Computed values

Task: estimate the RPBE result for an indium-on-rhodium substitution (In(Rh)) (site 1 of 2) in monoclinic Rh3IrO8 (space group C2/m, No. 12) (1/6 substitution) (remark: doubtful: it includes the strain energy of another functional's geometry).
Answer: substitutional energy -0.62 eV

Q: What does DFT (PBEsol) give for Lu substituting for Zr in ZrPtGe (space group F-43m) (1 in 8)?
A: The substitutional energy is 0.51 eV.

Q: What does WC give for Fe substituting for Mn (site 1 of 2) in Mn3O4 (space group I41/amd) (1 in 12) (remark: doubtful: it includes the strain energy of another functional's geometry)?
A: The substitutional energy is 0.64 eV.

Task: estimate the PBEsol+D3(BJ) result for Zn substituting for Li in Li2O (space group R-3m) (under +1.6% of biaxial strain in the (111) plane, 1 in 16) (remark: doubtful: it includes the strain energy of another functional's geometry).
Answer: substitutional energy 4.08 eV

Task: estimate the LAK result for Ge substituting for Al (site 4 of 4) in InAl2Sb3 (space group P1) (1 in 8) (remark: doubtful: it includes the strain energy of another functional's geometry).
Answer: substitutional energy 1.16 eV

Task: estimate the SevenNet-0 (machine-learned potential) result for a germanium-on-silicon substitution (Ge(Si)) in tetragonal LaCu2Si2 (space group I4/mmm, No. 139) (1/10 substitution).
Answer: substitutional energy 0.05 eV

Task: estimate the DFT (PBEsol) result for a bromine-on-selenium substitution (Br(Se)) (next to 3 W) in trigonal ordered W0.5Mo0.5SeS (space group P3m1, No. 156) (1/8 substitution) (remark: doubtful: it includes the strain energy of another functional's geometry).
Answer: substitutional energy 1.36 eV

Task: estimate the r2SCAN+SOC result for a gallium-on-silicon substitution (Ga(Si)) in alpha-ThSi2-type LaSi2 (1/20 substitution) (remark: doubtful: it includes the strain energy of another functional's geometry).
Answer: substitutional energy -0.31 eV

Q: What does DFT (PBE) give for Cr substituting for W (site 1 of 2) in TaW2ReSe8 (space group Pmm2) (1 in 4) (remark: doubtful: it includes the strain energy of another functional's geometry)?
A: The substitutional energy is 0.14 eV.

Task: estimate the MACE-MPA-0 (machine-learned potential) result for a selenium-on-bromine substitution (Se(Br)) in tetragonal Mg3F2Br4 (space group I4/mmm, No. 139) (1/16 substitution).
Answer: substitutional energy 1.80 eV

Q: What does DFT-LDA give for Cl substituting for Se (next to 2 Sn and 1 Ta) in TaSnS2Se2 (space group Pm) (1 in 8) (remark: doubtful: it includes the strain energy of another functional's geometry)?
A: The substitutional energy is -1.43 eV.

Task: estimate the DFT (PBEsol) result for a scandium-on-zirconium substitution (Sc(Zr)) in trigonal ZrTa2C3 (space group P-3m1, No. 164) (1/4 substitution).
Answer: substitutional energy 0.05 eV

Task: estimate the PET-OMat-S (machine-learned potential) result for a silicon-on-antimony substitution (Si(Sb)) in trigonal In3As2Sb (space group P3m1, No. 156) (1/4 substitution).
Answer: substitutional energy 0.91 eV

Q: What does SevenNet-l3i5 (machine-learned potential) give for a germanium-on-boron substitution (Ge(B)) in tetragonal CuBS2 (space group I-42d, No. 122) (1/8 substitution)?
A: The substitutional energy is 0.50 eV.

Q: What does DFT-LDA give for an arsenic-on-sulfur substitution (As(S)) (site 1 of 6) in trigonal Cd5HgS6 (space group P3m1, No. 156) (1/18 substitution) (remark: doubtful: it includes the strain energy of another functional's geometry)?
A: The substitutional energy is 2.37 eV.

Task: estimate the WC result for a hydrogen-on-nitrogen substitution (H(N)) (next to 2 Hf and 4 Zr) in tetragonal ordered Hf0.5Zr0.5N (space group P4/mmm, No. 123) (1/16 substitution) (remark: doubtful: it includes the strain energy of another functional's geometry).
Answer: substitutional energy 3.14 eV

Task: estimate the DFT (PBEsol) result for a bromine-on-selenium substitution (Br(Se)) (4-fold site) in tetragonal CsAg4Se3 (space group P4/mmm, No. 123) (1/12 substitution) (remark: doubtful: it includes the strain energy of another functional's geometry).
Answer: substitutional energy -1.12 eV

Task: estimate the SevenNet-l3i5 (machine-learned potential) result for an antimony-on-sulfur substitution (Sb(S)) in trigonal Cd3SSe2 (space group P-3m1, No. 164) (1/4 substitution).
Answer: substitutional energy 1.60 eV

Task: estimate the r2SCAN meta-GGA result for a copper-on-cadmium substitution (Cu(Cd)) in tetragonal Zn2CdSb2P4 (space group P-42m, No. 111) (1/4 substitution).
Answer: substitutional energy 0.67 eV

Q: What does PET-MAD-S 1.6+D3(BJ) (machine-learned potential) give for a nitrogen-on-sulfur substitution (N(S)) in tetragonal Mg2SO (space group P4/mmm, No. 123) (+0.5% biaxial strain in the (001) plane, 1/8 doping)?
A: The substitutional energy is 1.88 eV.

Task: estimate the rev-vdW-DF2 result for a magnesium-on-aluminum substitution (Mg(Al)) in trigonal ordered Ga0.75Al0.25N (space group P3m1, No. 156) (1/4 substitution) (remark: doubtful: it includes the strain energy of another functional's geometry).
Answer: substitutional energy 3.03 eV

Task: estimate the DFT (PBEsol) result for an arsenic-on-selenium substitution (As(Se)) in β-Ag2Se (1/8 substitution).
Answer: substitutional energy 0.89 eV

Task: estimate the r2SCAN+rVV10 result for a phosphorus-on-oxygen substitution (P(O)) in orthorhombic Ba2OI2 (space group Ibam, No. 72) (1/10 substitution) (remark: doubtful: it includes the strain energy of another functional's geometry).
Answer: substitutional energy 6.01 eV

Q: What does DFT (PBE) give for an indium-on-magnesium substitution (In(Mg)) in hexagonal MgFeB4 (space group P6/mmm, No. 191) (1/4 substitution)?
A: The substitutional energy is 2.52 eV.

Q: What does RPBE give for a bismuth-on-zirconium substitution (Bi(Zr)) in tetragonal ordered Hf0.5Zr0.5O2 (space group P-4m2, No. 115) (1/4 substitution) (remark: doubtful: it includes the strain energy of another functional's geometry)?
A: The substitutional energy is 8.32 eV.

Task: estimate the optB88-vdW result for an yttrium-on-tantalum substitution (Y(Ta)) (next to 3 S and 3 Se) in trigonal TaWS2Se2 (space group P3m1, No. 156) (1/6 substitution) (remark: doubtful: it includes the strain energy of another functional's geometry).
Answer: substitutional energy -0.05 eV

Q: What does DFT (PBE) give for a lithium-on-silver substitution (Li(Ag)) (site 4 of 4) in monoclinic Ag9In2Sn (space group P2/m, No. 10) (1/18 substitution) (remark: doubtful: it includes the strain energy of another functional's geometry)?
A: The substitutional energy is -0.76 eV.

Q: What does r2SCAN meta-GGA give for a phosphorus-on-oxygen substitution (P(O)) in alpha-Al2O3 (1/24 substitution) (remark: doubtful: it includes the strain energy of another functional's geometry)?
A: The substitutional energy is 10.81 eV.

Task: estimate the MACE-MPA-0 (machine-learned potential) result for a gallium-on-zinc substitution (Ga(Zn)) (next to 1 Se and 3 Te) in trigonal ordered Cd0.5Zn0.5Se0.5Te0.5 (space group P3m1, No. 156) (1/8 substitution).
Answer: substitutional energy 0.49 eV

Q: What does SevenNet-0 (machine-learned potential) give for a hafnium-on-niobium substitution (Hf(Nb)) (site 3 of 5) in monoclinic Nb5C2N3 (space group Cm, No. 8) (1/15 substitution)?
A: The substitutional energy is -0.92 eV.

Task: estimate the WC result for Cl substituting for O (4-fold site) in La2O3 (space group C2/m) (under -2.4% of biaxial strain in the (10-10) plane, 1 in 24) (remark: doubtful: it includes the strain energy of another functional's geometry).
Answer: substitutional energy 4.55 eV

Q: What does PET-MAD-S 1.6 (machine-learned potential) give for Cl substituting for Te in PtSTe (space group P-3m1) (1 in 8) (remark: doubtful: it includes the strain energy of another functional's geometry)?
A: The substitutional energy is -0.70 eV.